DFT results

Within r2SCAN, the cesium vanadium nitride CsVN2 in Fd-3m, #227 is found to have a static εr of 55.

TaNb2Ge in P42/mmc was studied in r2SCAN, where its mass per unit volume equals 10.70 g/cc, its energy relative to competing phases equals 94 meV per atom, its cohesive energy equals 6.47 eV atom⁻¹ and its total DOS at the Fermi energy equals 0.97 per eV per atom.